rev-vdW-DF2 predicts that the transition state for O diffusion into Rh(110) (1.6 O/nm², most stable surface site ↔ most stable subsurface site within the top 2.15 Å) has an O height above the topmost atoms of the clean surface of -1.48 Å, a shortest O–Rh distance of 1.95 Å and a net charge on oxygen (Bader partitioning) of -0.80 e.